Computed values

r2SCAN+rVV10 gives Ca5SnTe6 in C2/m, #12 a C44 of 35.5 GPa, a C55 of 35.5 GPa, a C66 of 27.0 GPa, a C15 of -12.0 GPa, a C25 of 12.0 GPa and a C35 of 0.0 GPa. r2SCAN+rVV10 gives C24H26N4O6S2 in P-1 a C11 of 22.8 GPa, a C12 of 12.4 GPa, a C13 of 7.8 GPa, a C22 of 26.3 GPa, a C23 of 10.6 GPa and a C33 of 21.3 GPa. r2SCAN+rVV10 gives Sr14Sn3As12 in R3 a C11 of 81.4 GPa, a C12 of 26.2 GPa, a C13 of 27.1 GPa, a C33 of 63.5 GPa, a C44 of 29.4 GPa and a C14 of 2.4 GPa. r²SCAN gives BaO3Pd in C2/m, #12 a C46 of 4.5 GPa. r²SCAN gives BH12N4Na in Cc, #9 a C11 of 25.8 GPa, a C12 of 11.2 GPa, a C13 of 6.6 GPa, a C22 of 21.3 GPa, a C23 of 7.1 GPa and a C33 of 24.9 GPa. r²SCAN predicts that FIrO2 in Cc, #9 has a C46 of -41.5 GPa. r²SCAN gives F6MgSe in P21/c, #14 a C11 of 50.2 GPa, a C12 of 24.2 GPa, a C13 of -17.2 GPa, a C22 of 71.2 GPa, a C23 of -1.4 GPa and a C33 of 115 GPa. r²SCAN predicts that SrHCl in P4/nmm has a C11 of 80.9 GPa, a C12 of 21.9 GPa, a C13 of 29.7 GPa, a C33 of 60.5 GPa, a C44 of 28.5 GPa and a C66 of 30.0 GPa.